Calculated properties

Task: estimate the r2SCAN meta-GGA result for the (331) surface plane of spinel Rh₂MgO₄ in Fd-3m.
Answer: surface energy γ 2.0 J m-2

Task: estimate the B3LYP result for tetragonal Cu₇AgP₈N₁₆ in I-4.
Answer: formation energy -0.1 eV per atom